{"formula": "interstitial H atom near the interface of a SiO2 layer on Si(111)", "case": "Δz = 9.0 Å into Si from interface 2, 2 Si bonded in the +1 state, 1 Si in the -1 state", "xc": "r²SCAN", "remark": "one site in one model; the same calculation in HSE06 missed its lab check", "effective correlation energy U for defect charge q = 0 [eV]": -0.13}
{"formula": "O-vacancy defect near the interface of an amorphous HfO2 film on amorphous Al2O3", "case": "0.5 Å from interface 2 in a-HfO2, coordinated by 1 Al and 3 Hf", "xc": "HISS", "remark": "one site in one model; the same calculation in HSE06 missed its lab check", "effective correlation energy U for defect charge q = 0 [eV]": 1.51}
{"formula": "O interstitial in an amorphous In-Ga mixed oxide (In:Ga = 3:1 by moles of metal)", "case": "where, in charge state 0, a peroxide bond joins an O lying 2.11 and 2.13 Å from two In atoms to an O lying 2.12 Å from In and 2.14 Å from Ga", "xc": "r²SCAN", "remark": "a learned potential made the glass; not checked against measurements, and a related check on crystals missed; a single hole may be bound too weakly; one site in one model; includes a lasting rearrangement of the glass", "effective Hubbard correlation energy U of the defect [eV]": -0.30}
{"formula": "N_O defect in a-In-Ga-O (In/Ga = 1/5)", "case": "site: O, original coordination: 4 Ga (1.89, 1.93, 2.06, 2.28 Å)", "xc": "DD-PBE0", "remark": "a learned potential made the glass; not checked against measurements, and a related check on crystals missed; a single hole may be bound too weakly; one site in one model; includes a lasting rearrangement of the glass", "effective Hubbard correlation energy U of the defect [eV]": 0.26}
{"formula": "STHs (O-O peroxide defect, q = +2) in a-In-Zn-O (In/Zn = 1/5)", "case": "localized within a few Å of a VBM O site, initial d(O–Zn) = 1.94, 1.99, 2.03, 2.06 Å", "xc": "HSE06 (relaxed in HSE06)", "remark": "a learned potential made the glass; not checked against measurements, and a related check on crystals missed; one site in one model; includes a lasting rearrangement of the glass", "effective Hubbard correlation energy U of the defect [eV]": -0.74}
{"formula": "O interstitial in an amorphous In-Ga mixed oxide (In:Ga = 2:1 by moles of metal)", "case": "at a site where it rests at charge 0 as a peroxide ion, with O bonded to Ga at 2.03 Å, In at 2.17 Å, In at 2.58 Å, and O bonded to Ga at 2.13 Å, In at 2.23 Å", "xc": "HSE", "remark": "a learned potential made the glass; not checked against measurements, and a related check on crystals missed; a single hole may be bound too weakly; one site in one model", "effective Hubbard correlation energy U of the defect [eV]": -1.47}
{"formula": "C on Si's site near the interface of SiO2 on 4H-SiC(1-100)", "case": "1.1 Å into the 4H-SiC from interface 1, at a site bonded to 3 C + 1 O", "xc": "r²SCAN", "remark": "one site in one model; the same calculation in HSE06 missed its lab check", "effective correlation energy U for defect charge q = 0 [eV]": 3.38, "effective correlation energy U for defect charge q = -1 [eV]": -0.01}
{"formula": "O-vacancy defect near the interface of an amorphous HfO2 film on amorphous InGaZnO4", "case": "6.5 Å from interface 2 in a-InGaZnO4, coordinated by 1 Ga, 1 In and 1 Zn", "xc": "r²SCAN", "remark": "one site in one model; a nearby site is lower; a lower state of another sort isn't counted; a lower structure may be missing; the same calculation in HSE06 missed its lab check", "effective correlation energy U for defect charge q = +1 [eV]": -0.84}
{"formula": "N_O defect in amorphous InGaZnO4 with a low mass density of 5.53 g cm⁻³", "case": "fourfold O site in the pristine host, with Zn at 1.98 Å and In at 2.15, 2.40 and 2.40 Å", "xc": "HISS", "remark": "a learned potential made the glass; not checked against measurements, and a related check on crystals missed; a single hole may be bound too weakly; one site in one model", "effective Hubbard correlation energy U of the defect [eV]": -0.58}
{"formula": "N occupying the oxygen site in amorphous 5:1:3 In-Ga-Zn oxide", "case": "fourfold O site in the pristine host, with Zn at 2.06 Å and In at 2.09, 2.12 and 2.46 Å", "xc": "DD-PBE0", "remark": "a learned potential made the glass; not checked against measurements, and a related check on crystals missed; a single hole may be bound too weakly; one site in one model", "effective Hubbard correlation energy U of the defect [eV]": 0.34}
{"formula": "O-vacancy defect near the interface of an amorphous HfO2 film on amorphous InGa3Zn2O8", "case": "0.9 Å from interface 2 in a-HfO2, coordinated by 2 Hf and 1 Zn", "xc": "HISS", "remark": "one site in one model; not converged with the cell's size; a lower structure may be missing; the same calculation in HSE06 missed its lab check", "effective correlation energy U for defect charge q = +1 [eV]": -0.87}
{"formula": "Ga-vacancy defect near the interface of a pseudomorphically strained Al0.5Ga0.5N epilayer on GaN(0001)", "case": "6.0-Å depth in Al0.5Ga0.5N relative to interface 2, where Al0.5Ga0.5N meets the (000-1) N-face of GaN, 4 bonds to N", "xc": "TASK", "remark": "one site in one model; a nearby site is lower; a lower state of another sort isn't counted; the same calculation in HSE06 missed its lab check", "effective correlation energy U for defect charge q = -2 [eV]": 0.36}
{"formula": "O-vacancy defect near the interface of an amorphous Al2O3 film on amorphous In3GaZn2O8", "case": "distance to interface 1 = 3.2 Å, in a-Al2O3, Al coordination number 3", "xc": "r²SCAN", "remark": "one site in one model; not converged with the cell's size; a lower structure may be missing; the same calculation in HSE06 missed its lab check", "effective correlation energy U for defect charge q = +1 [eV]": -1.60}
{"formula": "N on O's site in amorphous In-Ga-Zn oxide (In:Ga:Zn = 3:2:1)", "case": "at an O site originally bonded to Ga at 1.89 Å, Zn at 1.94 Å, In at 2.18 Å, In at 2.49 Å", "xc": "DD-PBE0", "remark": "a learned potential made the glass; not checked against measurements, and a related check on crystals missed; a single hole may be bound too weakly; one site in one model", "effective Hubbard correlation energy U of the defect [eV]": 0.05}
{"formula": "interstitial oxygen in amorphous indium gallium zinc oxide (In:Ga:Zn = 3:1:1)", "case": "peroxide dumbbell when relaxed at charge 0, O–In 2.19/2.24 Å at one end, O–Zn 2.05 Å and O–In 2.21/2.22 Å at the other", "xc": "HISS", "remark": "a learned potential made the glass; not checked against measurements, and a related check on crystals missed; a single hole may be bound too weakly; one site in one model", "effective Hubbard correlation energy U of the defect [eV]": -0.73}
{"formula": "an O dangling bond (backed by one Al) near the interface of amorphous Al2O3 on monolayer MoS2", "case": "0.3 Å into the amorphous Al2O3 from interface 2", "xc": "HSE06+D3(BJ)", "remark": "one site in one model; a nearby site is lower; a lower state of another sort isn't counted; includes a wider rearrangement of the stack; the carrier is trapped on other atoms nearby; not converged with the cell's size; this method missed its lab check", "effective correlation energy U for defect charge q = 0 [eV]": -0.45}
{"formula": "STHs (O-O peroxide defect, q = +2) in a-In-Zn-O (In/Zn = 5/1)", "case": "on atoms within a few Å of an O site at the top of the valence band, originally bonded to Zn at 1.97 Å, Zn at 1.98 Å, In at 2.18 Å, Zn at 2.19 Å, In at 2.61 Å", "xc": "DD-PBE0", "remark": "a learned potential made the glass; not checked against measurements, and a related check on crystals missed; a single hole may be bound too weakly; one site in one model", "effective Hubbard correlation energy U of the defect [eV]": -0.93}
{"formula": "O-vacancy defect near the interface of an amorphous ZrO2 film on amorphous Al2O3", "case": "distance to interface 2 = 3.1 Å, in a-ZrO2, Zr coordination number 2", "xc": "r²SCAN", "remark": "one site in one model; not converged with the cell's size; a lower structure may be missing; the same calculation in HSE06 missed its lab check", "effective correlation energy U for defect charge q = +1 [eV]": 0.54}
{"formula": "interstitial O2 molecule in In2O3 (amorphous)", "case": "at a site next to a void, relaxing in charge state 0 to triplet O2 with one O–In bond of 2.50 Å and the other O not bonded to any metal", "xc": "DD-PBE0", "remark": "a learned potential made the glass; not checked against measurements, and a related check on crystals missed; one site in one model; includes a lasting rearrangement of the glass", "effective Hubbard correlation energy U of the defect [eV]": 0.93}
{"formula": "N occupying the oxygen site in amorphous 2:1:2 In-Ga-Zn oxide", "case": "fourfold O site in the pristine host, with Zn at 2.01 Å and In at 2.08, 2.19 and 2.24 Å", "xc": "HISS", "remark": "a learned potential made the glass; not checked against measurements, and a related check on crystals missed; a single hole may be bound too weakly; one site in one model", "effective Hubbard correlation energy U of the defect [eV]": -0.79}
{"formula": "nitrogen substituting for oxygen in amorphous Ga2O3", "case": "averaged across sites", "xc": "HSE", "remark": "a learned potential made the glass; not checked against measurements, and a related check on crystals missed; a single hole may be bound too weakly", "effective Hubbard correlation energy U of the defect [eV]": 0.06}
{"formula": "N_O defect in a-Ga-Zn-O (Ga/Zn = 1/2)", "case": "fourfold O site in the pristine host, with Ga at 1.85 Å and Zn at 1.97, 2.02 and 2.12 Å", "xc": "HSE", "remark": "a learned potential made the glass; not checked against measurements, and a related check on crystals missed; a single hole may be bound too weakly; one site in one model", "effective Hubbard correlation energy U of the defect [eV]": 0.86}
{"formula": "interstitial H near the interface of pseudomorphic Si0.5Ge0.5 on Si(001)", "case": "8.1 Å into the Si0.5Ge0.5 from interface 1, bonded to 1 Ge + 1 Si at charge +1, bonded to 1 Si at charge -1", "xc": "HSE", "remark": "one site in one model; this method missed its lab check", "effective correlation energy U for defect charge q = 0 [eV]": -0.60}
{"formula": "O interstitial in an amorphous In-Zn mixed oxide (In:Zn = 1:1 by moles of metal)", "case": "site hosting a peroxo group at defect charge 0, one O having Zn and In neighbors at 2.12 and 2.19 Å respectively, its partner three In at 2.25, 2.34 and 2.55 Å", "xc": "r²SCAN", "remark": "a learned potential made the glass; not checked against measurements, and a related check on crystals missed; a single hole may be bound too weakly; one site in one model; includes a lasting rearrangement of the glass", "effective Hubbard correlation energy U of the defect [eV]": -0.56}